compound	symmetry	system	theory	remark	S at carrier concentration 1e+18 cm⁻³ and T = 900 K [μV K⁻¹]	S at carrier concentration 1e+19 cm⁻³ and T = 900 K [μV K⁻¹]	S at carrier concentration 1e+20 cm⁻³ and T = 900 K [μV K⁻¹]	S at carrier concentration 1e+21 cm⁻³ and T = 900 K [μV K⁻¹]
HfS2	Fd-3m, #227	holes	r2SCAN + spin-orbit coupling	The undoped crystal's own electrons and holes change the coefficient by 10 μV/K or more up to 10¹⁸ per cm³ at 900 K, and the second set's often at heavier doping and lower temperature too. Those values hang on the gap, and on giving electrons and holes the same relaxation time. r2SCAN usually makes a gap too narrow. HSE06 gives these bands a gap of 1.37 eV	312	520	333	161